At the r2SCAN+rVV10 level, Pd2 Pt13 Th3 U2 (C2/m, monoclinic) (remark: the magnetic order is undecided) shows a maximum atomic magnetic moment μ_max of 2.10 Bohr magnetons, a μ_0M of 0.16 T, a modulus of the electron spin polarization P(E_F) of 76 % and an energy by which FM order is favored over the best competing order of 1 meV per magnetic atom.
According to r2SCAN+U, Li2 Mn2 O5 (P-1, triclinic) (remark: the magnetic order is undecided) has a maximum atomic magnetic moment μ_max of 2.70 Bohr magnetons, a μ_0M of 0.85 T and an energy by which FM order is favored over the best competing order of 0.0 meV per magnetic atom.
At the r²SCAN level, Ce1 Ga7 Ni2 (Cmcm, orthorhombic) (remark: the magnetic order is undecided) shows a maximum atomic magnetic moment μ_max of 0.93 Bohr magnetons, a μ_0M of 0.00 T, a modulus of the electron spin polarization P(E_F) of 0.0 % and an energy by which FM order is favored over the best competing order of -1 meV per magnetic atom.
At the r²SCAN level, Br6 Mn1 Na2 V1 (R3, rhombohedral) shows a maximum atomic magnetic moment μ_max of 4.50 Bohr magnetons, a μ_0M of 0.09 T and an energy by which FM order is favored over the best competing order of -1.7 meV per magnetic atom.
At the r2SCAN+U level, Ag3 Fe1 O9 Rh1 Sc3 (P3m1, trigonal) shows a maximum atomic magnetic moment μ_max of 3.74 Bohr magnetons, a μ_0M of 0.00 T and an energy by which FM order is favored over the best competing order of -271 meV per magnetic atom.
At the r²SCAN level, Cu2 Fe4 O9 Tl4 (P-1, triclinic) shows a maximum atomic magnetic moment μ_max of 3.53 Bohr magnetons, a μ_0M of 0.00 T and an energy by which FM order is favored over the best competing order of -384 meV per magnetic atom.
At the r2SCAN+rVV10 level, Ba2 Cu1 F6 (Cmce, orthorhombic) shows a maximum atomic magnetic moment μ_max of 0.76 Bohr magnetons, a μ_0M of 0.09 T and an energy by which FM order is favored over the best competing order of 0.0 meV per magnetic atom.
According to r2SCAN+U, Mn3 O8 Zn2 (R-3m, rhombohedral) (remark: the magnetic order is undecided) has a maximum atomic magnetic moment μ_max of 2.61 Bohr magnetons, a μ_0M of 0.00 T and an energy by which FM order is favored over the best competing order of 0.0 meV per magnetic atom.
At the r2SCAN+U+rVV10 level, Br6 Rb2 W1 (P4/mnc, tetragonal) shows a maximum atomic magnetic moment μ_max of 1.40 Bohr magnetons, a μ_0M of 0.00 T and an energy by which FM order is favored over the best competing order of -5 meV per magnetic atom.
According to r2SCAN+rVV10, GdMgAu2 (Fm-3m) (remark: the magnetic order is undecided) has a maximum atomic magnetic moment μ_max of 7.09 Bohr magnetons, a μ_0M of 0.00 T, a modulus of the electron spin polarization P(E_F) of 0.0 % and an energy by which FM order is favored over the best competing order of -2 meV per magnetic atom.
According to PBEsol, Cr1 Np1 O6 (P42/m, tetragonal) has a maximum atomic magnetic moment μ_max of 0.67 Bohr magnetons, a μ_0M of 0.07 T, a modulus of the electron spin polarization P(E_F) of 100 % and an energy by which FM order is favored over the best competing order of 15 meV per magnetic atom.
According to r²SCAN, Be3 Ga1 Sc2 (R-3m, rhombohedral) has a maximum atomic magnetic moment μ_max of 0.14 Bohr magnetons, a μ_0M of 0.08 T, a modulus of the electron spin polarization P(E_F) of 32 % and an energy by which FM order is favored over the best competing order of 2 meV per magnetic atom.
At the r²SCAN level, Ca1 Mn1 Sb2 Sr1 (Pna21, orthorhombic) shows a maximum atomic magnetic moment μ_max of 4.15 Bohr magnetons, a μ_0M of 0.00 T and an energy by which FM order is favored over the best competing order of -95.2 meV per magnetic atom.
According to r2SCAN+rVV10, MnI2·2H2O (Pmm2, orthorhombic) has a maximum atomic magnetic moment μ_max of 3.95 Bohr magnetons, a μ_0M of 0.00 T and an energy by which FM order is favored over the best competing order of -68 meV per magnetic atom.
At the PBE level, Ca2 Cr1 O6 Sn1 (P21/c, monoclinic) shows a maximum atomic magnetic moment μ_max of 1.68 Bohr magnetons, a μ_0M of 0.20 T, a modulus of the electron spin polarization P(E_F) of 100 % and an energy by which FM order is favored over the best competing order of 23 meV per magnetic atom.
At the r²SCAN level, Br2 Cl6 Ru1 (P-1, triclinic) (remark: the magnetic order is undecided) shows a maximum atomic magnetic moment μ_max of 1.18 Bohr magnetons, a μ_0M of 0.00 T and an energy by which FM order is favored over the best competing order of -1 meV per magnetic atom.